formula; symmetry; theory; formation energy from the elements [eV/atom]
ScAlBi2O6; Cm, No. 8; r²SCAN; -2.4
YMoN3; Ama2; SCAN+rVV10; -1.2